Calculated properties

Within DFT (r2SCAN), Au3Ni4 [I4/mmm] is found to have a density of states within about 0.2 eV of the Fermi energy of 0.782 states/eV per atom, a degree of spin polarisation around EF of -59.89 % and a maximum local spin moment of 0.750 Bohr magnetons. BiCsHIn [P3m1] was studied in r2SCANh (remark: doubtful), where its computed band gap equals 0.65 eV. Within DFT (PBEsol), a sheet of TaS2 is found to have a unit cell dimension a of 3.331 Å, a ⟨dNN⟩ of 2.460 Å and a thickness t measured between outermost atomic centres of 3.069 Å. WSn2S5Se [P3m1] was studied in r2SCAN+rVV10, where its density of states within about 0.2 eV of the Fermi energy equals 0.158 states/eV per atom. Within hybrid DFT (HSE06), CrRh2In [I4/mmm] is found to have a maximum local spin moment of 3.347 Bohr magnetons. MgCd3Zn2S6 [P3m1] (-1% biaxial strain in the (11-20) plane) was studied in hybrid DFT (HSE06), where its lattice strain Δd/d0 of the (11-20) planes equals 1.043 %. Within MACE-MPA-0 (machine-learned potential), CInNbTi [P-3m1] (keeping the HfNbInC lattice) is found to have a bulk modulus B0 of 98 GPa. FeSi2Ti2 [P4/mbm] was studied in PET-OMat-S (machine-learned potential), where its softest optical mode frequency at q = 0 (negative if unstable) equals 105.5 1/cm.